Simulation summary

r²SCAN+U gives ZnNiHfO4 [Imma] a net magnetization of 0.0 μB per atom.
r²SCAN+rVV10 shifted to the HSE06 gap gives C11H14N2O6S [P21] a 589 nm refractive index for polarization 17° off the c-axis of 1.60, an index of refraction along b at a wavelength of 589 nm of 1.69 and a n (λ = 589 nm, E at 34° to a) of 1.81.
DFT-r2SCAN predicts that Ni12P5 [I4/m] has a 3d-projected local density of states at the Fermi level per eV per nickel atom of 0.56 and a 3p-projected local density of states at the Fermi level per eV per phosphorus atom of 0.35.
DFT-r2SCAN gives Fe7Zn [I4/mmm] a real relative permittivity (n² − k²) at 633 nm of -2.9 and an imaginary relative permittivity (2nk) at 633 nm of 16.
DFT-r2SCAN predicts that Ca2Ru2SnSi [P4mm] has a 3d-projected local density of states at the Fermi level per eV per calcium atom of 0.16, a 4d-projected local density of states at the Fermi level per eV per ruthenium atom of 0.47, a 5s-projected local density of states at the Fermi level per eV per tin atom of 0.005, a 5p-projected local density of states at the Fermi level per eV per tin atom of 0.30 and a 3p-projected local density of states at the Fermi level per eV per silicon atom of 0.26.
r²SCAN+rVV10 gives Ra3CeSe7 [Imm2] a calculated lowest direct energy gap with spin–orbit effects of 0.87 eV.
r²SCAN+U gives EuCu(CO3)2 [C2/c] a N(E_F) of 0.69 per eV per atom.
DFT-r2SCAN predicts that K3ScSi2O7 [P63/mmc] has a first-order pressure coefficient of the electronic gap of 16.4 meV/GPa, a calculated bandgap volume deformation potential α_V of -1.79 eV, a calculated volume deformation potential of the minimum direct band gap of -1.79 eV and a bulk modulus −V(∂P/∂V) of 109 GPa.
DFT-r2SCAN gives NaBiRhO4 [Imma] an E_f of -1.2 eV/atom.
r²SCAN+rVV10 gives Mo2TeSe3 [Pm] an E_f of -0.6 eV/atom.
DFT-r2SCAN gives Mg2Hg [Pnma] a ⟨V_Bader⟩(Mg) of 7.8 Å^3 and a ⟨V_Bader⟩(Hg) of 47.2 Å^3.
r²SCAN+rVV10 gives C11H11NO5Zn [P21] a Bader partial charge averaged over N sites of -1.11 e, a Bader partial charge averaged over H sites of 0.15 e, a Bader partial charge averaged over Zn sites of 1.33 e, a Bader partial charge averaged over C sites of 0.40 e and a Bader partial charge averaged over O sites of -1.24 e.
r²SCAN+rVV10 predicts that Rb5AuCl4 [I4/mmm] has a DOS effective mass m_d* of the conduction band of 1.5 m₀, a N_c at 300 K of 4.6e+19 per cm³, a splitting between the lowest and second-lowest conduction bands of 1.03 eV, a hole eff. mass of 1.1 m₀, a hole DOS mass m_dh of 2.9 m₀ and an effective DOS N_v (T = 300 K) of 1.2e+20 per cm³.
DFT-r2SCAN gives Li3Mg2NpS6 [C2/m] a calculated E_gap of 0.9 eV.
r²SCAN + SOC predicts that Ba2(O2)F2 [P21/c] has a SOC-induced valence-band spin splitting of 0.00 meV, a valence-band spin-splitting coefficient α of 0.00 eV Å, a CB spin splitting of 0.00 meV and a spin-splitting parameter α of the conduction band of 0.00 eV Å.
DFT-r2SCAN predicts that Ti9Zn2Ga [P4/mmm] has a shortest Ti–Ga bond length of 2.83 angstrom, a minimum Ti–Ti interatomic distance of 2.83 angstrom and a shortest Ti–Zn bond length of 2.83 angstrom.
r²SCAN+U+rVV10 gives Be2MnI8 [C2/m] a spontaneous magnetization of 0.093 T and a spin polarization P at the Fermi energy of 90 %.
DFT-r2SCAN predicts that ZrFeCoSn [F-43m] has a volume per atom of 16 Å³ per atom.
DFT-r2SCAN gives PdAuZn4 [C2/m] an unscreened Drude plasma frequency ħω_p of 7.71 eV, a smallest eigenvalue of the unscreened plasma frequency tensor of 6.86 eV, a lowest plasmon frequency of 12.88 eV, a plasmonic FOM (−Re ε/Im ε) at 633 nm of 1.4, a solar absorptivity of the opaque material of 21 % and a visible transmittance T_vis at a film thickness of 10 nm of 32 %.
r²SCAN+U predicts that Ti2VO4 [Fdd2] has a DOS effective mass m_d* of the conduction band of 2.1 m₀, a N_c at 300 K of 7.9e+19 per cm³, a splitting between the lowest CB and the next like-spin CB of 0.16 eV, a separation between E_c↑ and E_c↓ of 0.55 eV, a hole eff. mass of 3.9 m₀ and a hole DOS mass m_dh of 4.0 m₀.
r²SCAN shifted to the HSE06 gap gives Ba2ZnF8 [C2/m] a static refractive index n(0) of 1.88, a high-frequency relative permittivity of 3.55, a n at 589 nm of 3.32, a long-wavelength refractive-index anisotropy of 0.528, a birefringence at 589 nm of 3.007 and a photon energy at which the direct absorption coefficient reaches 1 μm⁻¹ of 1.99 eV.
r²SCAN+U gives Ga2V2O7 [C2/c] an absolute value of eQV_zz/h at the vanadium nucleus of 7.39 MHz and a highest NQR transition frequency for V of 1.52 MHz.
DFT-r2SCAN gives Mg5Ga2 [C2/c] an EFG V_zz (Ga) of -3.47 ×10²¹ V/m², a Ga-site field-gradient asymmetry parameter of 0.92, an absolute value of eQV_zz/h at the gallium nucleus of 14.3 MHz and a highest NQR transition frequency for Ga of 8.11 MHz.
DFT-r2SCAN gives Co21B6Sb2 [Fm-3m] a 5p orbital population per Sb atom (occupied states) of 3.5 and a centre of gravity of the occupied Sb 5p states with respect to the Fermi energy of -5.29 eV.